bare monoclinic HfO2(001), Cl atom (in Cl4Ta; bonded to Ta; one of 2 alike) of reacted TaCl5 (split into Cl4Ta (on Hf and O) and Cl (on Hf)), coverage 0.95 per nm² / HSE06 ΔSCF on r²SCAN+rVV10 geometries (remark: not checked against measurements; the surface is metastable, as it has a lower form; other products may be lower) / core-level Cl 2p3/2 binding-energy shift relative to Cl bonded to Ta in gaseous TaCl$_{5}$, a mean over 5 such atoms -2.00 eV